First-principles data

Task: estimate the r²SCAN result for the (10-10) surface of Zr5GaSn3 in P63/mcm.
Answer: specific surface energy 1.45 J/m^2

Task: estimate the r²SCAN result for orthorhombic Ni₇Zn₂Ga₃ in Fmmm, No. 69.
Answer: r2SCAN resistivity of a square wire of width 8 nm at room temperature, including any spin-orbit correction 13.8 micro-ohm cm, Drude relaxation time at room temperature (r2SCAN, with any spin-orbit correction) 23.1 fs, phonon-limited electrical resistivity at 77 K from the Ziman formula 1.32 micro-ohm cm, ωp (r2SCAN + SOC correction, if any) 4.96 eV, phonon-limited TCR at room temperature (r2SCAN, including any SOC correction) 0.363 % per K and resistivity along the most resistive direction divided by that along the least resistive (r²SCAN, any spin-orbit correction included) 2.33

Task: estimate the PBEsol result for beta-Mn-type Mo₃Al₂C.
Answer: shear elastic modulus 92 GPa and Young's modulus of elasticity 244 GPa

Task: estimate the phonons alone in r2SCAN, at 300 K result for monoclinic Ca₅ScO₆ in C2/m, No. 12.
Answer: electron λ_mfp (300 K, r2SCAN, any SOC correction applied) 10.7 nm and r2SCAN electron-phonon resistivity at room temperature, SOC-corrected where applicable 25.99 micro-ohm cm